When intermetallic CoCu15 (P-6m2) is calculated with HSE12s (remark: doubtful), the magnetic moment is 0.13 μB/atom.
We ran LDA on CrIr3 (P63/mmc) (+2.25% uniaxial strain along [0001]) and found that its magnetic moment is 0.00 μB/atom.
We ran WC on intermetallic FeIr2 (Fmmm) and found that its magnetic moment is 0.00 μB/atom.
When intermetallic NiPtAuZn (P4/mmm) (FM state) is calculated with LDA, the magnetic moment is 0.00 μB/atom.
We ran r2SCAN on trimanganese silicide (P6_3/mmc) (with the lattice vectors of Mn3Ge) and found that its magnetic moment is 2.60 μB/atom.
We ran r2SCAN+SOC on Ni2Pt (P-3m1) (on the lattice of Ir2Pt) and found that its magnetic moment is 0.65 μB/atom.
We ran r2SCAN on LaMnSbO6 (P312) (at 3 GPa) and found that its magnetic moment is 0.33 μB/atom.
When Ba3Sc2Cr2As2O5 (I4/mmm) ((100)-plane biaxial strain: -3%) is calculated with PBEsol, the magnetic moment is 0.00 μB/atom.
We ran vdW-DF2 on intermetallic Ta3FeNi (Cmme) and found that its magnetic moment is 0.28 μB/atom.
When manganese distannide (I4/mcm) is calculated with v2-sregTM, the magnetic moment is 0.72 μB/atom.
We ran SCAN on CaFe4Sb12 skutterudite (FM state) and found that its magnetic moment is 0.12 μB/atom.
When intermetallic Cr3Au (Pm-3n) (with the lattice vectors of V3Au) is calculated with AM05, the magnetic moment is 0.00 μB/atom.